Q: What does r²SCAN give for ordered ZnSnAs1.5P0.5 (space group C2)?
A: The shear modulus G is 38 GPa and the elastic modulus is 94 GPa.

Q: What does r²SCAN give for CePd7Au4 (space group P-1)?
A: The ρ is 13.90 g/cm³, the E_hull (compound itself excluded from the hull) is 15 meV/atom, the cohesion energy is 4.23 eV/atom and the density of states at the Fermi energy is 0.41 per eV per atom.